Simulation summary

O7 P1 V1 Zn2 (Cm), free holes by r2SCAN + SOC → Seebeck coefficient at 300 K and a carrier concentration of 1e+18 cm⁻³ 587 uV/K, Seebeck coefficient at 300 K and a carrier concentration of 1e+19 cm⁻³ 389 uV/K, Seebeck coefficient at 300 K and a carrier concentration of 1e+20 cm⁻³ 198 uV/K, Seebeck coefficient at 300 K and a carrier concentration of 1e+21 cm⁻³ 57 uV/K
Cu2 O5 S2 Sc2 Sr3 (I4/mmm), conduction-band electrons by r2SCAN + SOC → Seebeck coefficient at 300 K and a carrier concentration of 1e+18 cm⁻³ -381 uV/K, Seebeck coefficient at 300 K and a carrier concentration of 1e+19 cm⁻³ -193 uV/K, Seebeck coefficient at 300 K and a carrier concentration of 1e+20 cm⁻³ -61 uV/K
Ba1 Mg1 Na2 O8 P2 (P-3), conduction-band electrons by r2SCAN + SOC → Seebeck coefficient at 300 K and a carrier concentration of 1e+18 cm⁻³ -396 uV/K, Seebeck coefficient at 300 K and a carrier concentration of 1e+19 cm⁻³ -206 uV/K, Seebeck coefficient at 300 K and a carrier concentration of 1e+20 cm⁻³ -64 uV/K
ordered CdTe0.2S0.8 (R3m), conduction-band electrons by HSE06 + SOC → Seebeck coefficient at 300 K and a carrier concentration of 1e+18 cm⁻³ -252 uV/K, Seebeck coefficient at 300 K and a carrier concentration of 1e+19 cm⁻³ -95 uV/K, Seebeck coefficient at 300 K and a carrier concentration of 1e+20 cm⁻³ -26 uV/K